We ran rev-vdW-DF2 on COOH* → COH* + O* on Ru(10-15) (remark: this method missed its lab check) and found that its activation barrier relative to the adsorbed reactant is 0.97 eV.